Simulation summary

| crystal | symmetry | system | functional | remark | top zone-centre optical mode [1/cm] |
|---|---|---|---|---|---|
| rhombohedral AgBiO2 | R-3m, No. 166 | (0001) in-plane biaxial strain of +0.5% | PBE | without LO-TO splitting | 521 |